First-principles data

compound & symmetry & system & functional & remark & result \\
\hline
monoclinic Ga$_2$O$_3$ & - & complex formed by a Li atom occupying a Ga lattice site and H in an interstitial position (Li$_\text{Ga}$–H$_\text{i}$), charge 0, spin 1/2, on the Ga site with 4 O at a mean 1.84 Å, about C1 symmetry, nucleus: H with 1 O at 0.97 Å, part of the defect, 3.36 Å from the atom with the most spin & PBEsol on HSE06 geometries & - & isotropic ¹H hyperfine coupling a -0.51 MHz; axial ¹H hyperfine coupling b (A∥ = a + 2b) 1.29 MHz; net spin on the atom (in its Voronoi cell) 0.000 electrons \\
reaction Ru(PhEt)(chd)* → Ru(chd)* + PhEt* on Ru(10-15) precovered with 5.9 O per nm² & - & 1.69 nm² cell, PhEt: ethylbenzene, chd: 1,3-cyclohexadiene & r2SCAN+rVV10//rev-vdW-DF2 & the same calculation in rev-vdW-DF2 missed its lab check on clean surfaces' barriers; the layer rearranges into a higher form than its reference, and a lower one may exist; the search may have missed a lower arrangement of the layer; the clean surface's value is doubtful & energy of the transition state less that on the clean surface, both relative to the gas 2.35 eV \\
the transition state of the gas-phase ligand exchange Ti(CH3)2Cl2 + Al(CH3)3 → Ti(CH3)3Cl + Al(CH3)2Cl & - & singlet path, step 1 of 2 & ωB97X-D3(BJ) & - & magnitude of the imaginary frequency 57 cm-1; total Hirshfeld charge on the first reactant's atoms 0.20 e \\
a single Ag adatom at an A step (with a square microfacet) of Hf(0001) & - & - & transition-state theory on r2SCAN+rVV10 with PBEsol's prefactor & this method missed its lab check on barriers; the slab's magnetism may be an artefact & rate per path of descending the step by a hop (25 °C) 430 s⁻¹; rate per path of descending the step by a hop (100 °C) 35000 s⁻¹; rate per path of descending the step by a hop (250 °C) 5.4e+06 s⁻¹; rate per path of descending the step by a hop (400 °C) 8.7e+07 s⁻¹ \\
wurtzite GaN & P63mc & Ge on Ga's site next to a vacancy of N, charge +1, spin 1/2, about C3v symmetry & r2SCAN on HSE06 geometries & - & net spin on all the Ga atoms 0.31 electrons; net spin on all the Ge atoms 0.30 electrons; net spin on all the N atoms 0.39 electrons \\
gallium zinc oxide (amorphous, 1 Ga per 2 Zn) & - & Zn atom (bonded to 4 O at 1.92 to 2.03 Å), non-defective cell, melt-quench realization 3 & HSE06 on r2SCAN geometries & such values missed their lab check; a learned potential made the glass & quadrupole coupling C_Q of ⁶⁷Zn 20.7 MHz \\
TiSi & Pnma & Mn diffusion via vacancies, Ti-site substitution plus Ti vacancy, b < c < a cell convention & RPBE on r2SCAN geometries & not checked against measurements & solute-vacancy binding energy (positive if they attract) 0.21 eV \\
amorphous SiO$_2$ surface with OH at an areal density of 4.1 nm⁻² & - & O atom (in a molecule with no bond to the surface; bonded to C and Si; accepting an H bond from O; one of 2 alike) of intact adsorbed Si(nPr)(OMe)3, surface coverage 0.69 nm⁻² & HSE06 ΔSCF on r2SCAN+rVV10 geometries & not checked against measurements; one small patch, and a learned potential made the glass; the surface is metastable, as it has a lower form & core-level O 1s binding-energy shift (relative to O bonded to C and Si in gaseous Si(nPr)(OMe)3) 0.32 eV \\
c-In$_2$O$_3$ & - & Na atom occupying an In lattice site (NaIn), 6-fold O-coordinated In site, mean distance 2.18 Å, total magnetic moment 1 μB for q = -1 and 0 μB for q = -2 & hybrid DFT (HSE06) & one charge is never the lowest (negative U); such barriers missed their lab check, and real ones can be far lower & classical capture barrier from the configuration-coordinate curves (electron capture at charge -1) 0.01 eV \\
alpha-Al$_2$O$_3$ & R$\bar{3}$c & Mg atom occupying an Al lattice site (MgAl), charge +1, spin 1, about C1 symmetry, nucleus: O with 4 Al at 1.88 to 2.04 Å, 7.21 Å from the atom with the most spin & hybrid DFT (HSE06) & - & net p spin on the atom (in its PAW sphere) 0.159 electrons \\
diamond cubic Si & Fd$\bar{3}$m & complex formed by Au on a lattice site and vanadium in an interstitial position, total spin moment of 2 μB in the 0 charge state and 3 μB in the -1 charge state & DD-r2SCAN & - & transition level above valence band (0/-1) 0.73 eV; transition level below conduction band (0/-1) 0.42 eV \\
hydroxylated monoclinic HfO2(001), with 7.6 bridging OH per nm², then modified (OH replaced by Cl: 5.7 per nm²) & - & recoil ejection of HfCl from the surface, 13.77 eV recoil along the outward surface normal applied to HfCl as a unit, bridging ligands included, 4 Hf-O, 1 Hf-Cl and 1 Cl-Hf surface bonds, Hf 2.52 Å beneath the topmost atom, 1.06 nm² supercell, T = 0 K, single MD trajectory, fragment taken as the kicked atoms with any ligands carried along, less any that detached & r2SCAN molecular dynamics & may be off, as the trajectory didn't conserve energy well & greatest force pulling the departing fragment back 6.37 eV/Å; rise of the departing fragment at the greatest force 0.79 Å \\
bare Rh(111) & - & band of the antisymmetric In-C stretch of CH3 bonded to In (one mode per cell) at the reacting site after the step InMe3 → InMe2* + Me*, 1.0 nm² cell & r2SCAN+rVV10 & such values missed their lab check in r2SCAN+rVV10; the product may have lower forms & harmonic wavenumber 473 cm-1; harmonic wavenumber with D in place of H 435 cm-1 \\
InP (space group F-43m) doped with 6.1×10²⁰ cm⁻³ Mn occupying 3.12% of the In sublattice & - & periodic charge-neutral dopants, lattice of the undoped crystal from vdW-corrected r2SCAN (rVV10), site point group -43m, no spin-orbit coupling & TASK on r2SCAN geometries & the same calculation in HSE06 missed its lab check & rise of the absorption edge (undoped host with as many holes in rigid bands) 0.329 eV; optical effective mass (undoped host with as many holes in rigid bands) 0.497 m_e; unscreened plasma energy (undoped host with as many holes in rigid bands) 1.30 eV \\
individual Pd adatom at the Zn(0001) B-step with triangular microfacets & - & - & transition-state theory on PBEsol with r2SCAN+rVV10's prefactor & the same calculation in r2SCAN+rVV10 missed its lab check on barriers; the adatom is metastable, as it's lower once it enters or rearranges the surface; the prefactor is assumed, and may be tenfold off; only a scale, as the barrier is under 3 kT & rate per path of descending the step by exchange (25 °C) 1.4e+12 s⁻¹; rate per path of descending the step by exchange (100 °C) 1.5e+12 s⁻¹; rate per path of descending the step by exchange (250 °C) 1.6e+12 s⁻¹; rate per path of descending the step by exchange (400 °C) 1.6e+12 s⁻¹ \\
amorphous indium gallium zinc oxide with an atomic ratio of In:Ga:Zn = 1:2:1 & - & In atom (with a share of the trapped electrons; neighbours O at 2.07, 2.14 and 2.18 Å; nearest metal In at 2.84 Å; 3.03 Å from the defect) at interstitial H (charge -1; as a hydroxyl; nearest metals Ga at 2.3 Å, Ga at 2.3 Å, Zn at 2.8 Å, Zn at 3.0 Å and In at 3.0 Å) & LAK on r2SCAN geometries & such values missed their lab check, which had only other elements; a learned potential made the glass; metals trap two of the electrons, and in HSE06 such forms are almost never as stable as charge +1; includes a lasting rearrangement of the glass & quadrupole coupling C_Q of ¹¹⁵In -348 MHz; field-gradient asymmetry η 0.27 \\